r2SCAN+rVV10 gives tetragonal Fr2NaI [P4/mmm] a plasma energy of 1.94 eV, a square root of the mean-square Fermi velocity of 5.03 ×10⁵ m/s, a bulk resistivity × electron mean free path of 69.0 ×10⁻¹⁶ Ω m², a ħω_p,min of 1.61 eV, a largest principal plasma frequency of 2.09 eV and a resistivity scaling figure of merit ρλ for the best axis of 57.8 ×10⁻¹⁶ Ω m².
r2SCAN meta-GGA gives monoclinic Sc4Ni2InSi4 [C2/m] a ⟨ε_2^inter⟩ (800–2500 nm) of 30.
r2SCAN meta-GGA predicts that Pb2BiTaO6 [R-3] has an energy separation between the two highest valence bands of 0.44 eV.
r2SCAN meta-GGA predicts that hexagonal Mg3RuPd2Sn3 [P-62m] (remark: metallic, and in good metals electrons carry most of the heat) has a bulk modulus divided by modulus of rigidity of 2.76, a longitudinal sound velocity of 4.46 km/s, a transverse speed of sound of 2.20 km/s, a mean sound velocity v_m of 2.47 km/s, a T_D of 278 K and a minimum lattice thermal conductivity of 0.70 W/m-K.
r2SCAN meta-GGA predicts that Hf2Zr2Pd [C2/m] has an E_form of -0.24 eV per atom.
r2SCAN meta-GGA predicts that tetragonal SrNb2As2 [I4/mmm] has a plasma energy of 3.75 eV, a square root of the mean-square Fermi velocity of 5.58 ×10⁵ m/s, a bulk resistivity × electron mean free path of 20.7 ×10⁻¹⁶ Ω m², a ħω_p,min of 2.20 eV, a largest principal plasma frequency of 4.32 eV and a resistivity scaling figure of merit ρλ for the best axis of 16.4 ×10⁻¹⁶ Ω m².
r2SCAN+U predicts that monoclinic Co3(BO3)(PO4) (cobalt borate phosphate) [Cm] has an electric field gradient V_zz at B of 2.65 ×10²¹ V/m², an EFG asymmetry parameter η at the B site of 0.08, a magnitude of e²qQ/h at the B site of 2.60 MHz and a highest B NQR frequency of 1.30 MHz.
r2SCAN meta-GGA predicts that hexagonal Tc2N [P63/mmc] has a worst-axis ρ_0λ of 9.28 ×10⁻¹⁶ Ω m².
r2SCAN meta-GGA gives tetragonal Y4MgSe5 [I4/m] an interband ε_2 at 0.5 eV of 60, an interband ε_2 at 0.75 eV of 33, an interband ε_2 at 1 eV of 16, an interband ε_2 at 1.25 eV of 8.0, an interband ε_2 at 1.5 eV of 5.9 and an interband ε_2 at 2 eV of 3.2.
r2SCAN meta-GGA predicts that orthorhombic MgTaB4 [Immm] has an interband ε_2 at 0.5 eV of 5.1, an interband ε_2 at 0.75 eV of 5.6, an interband ε_2 at 1 eV of 8.8, an interband ε_2 at 1.25 eV of 13, an interband ε_2 at 1.5 eV of 17 and an interband ε_2 at 2 eV of 16.
r2SCAN meta-GGA gives ScAg2Ga [P63/mmc] a Sc 3d partial density of states at the Fermi level per eV per Sc atom of 1.26, an Ag 4d partial density of states at the Fermi level per eV per Ag atom of 0.086, a Ga 4s partial density of states at the Fermi level per eV per Ga atom of 0.023 and a Ga 4p partial density of states at the Fermi level per eV per Ga atom of 0.59.
r2SCAN+U gives Mn3O2F4 [Pmn21] a ⟨V_Bader⟩(Mn) of 8.8 Å^3, a ⟨V_Bader⟩(O) of 13.4 Å^3 and a ⟨V_Bader⟩(F) of 12.8 Å^3.